Computed values

When the aqueous-phase reaction of Si(OH)F₂-OH with water that breaks the Si–O bond (model with 3 extra explicit waters, reacting associatively in pure water) is calculated with ωB97M-V/SMD//B3LYP-D4 (remark: this method missed its lab check; the vibrations don't confirm a saddle), the electronic energy of the first transition state relative to the separated reactants (Si-O forms) is -29.2 kJ/mol and the electronic energy of the fourth transition state relative to the separated reactants (Si-O breaks) is -28.8 kJ/mol.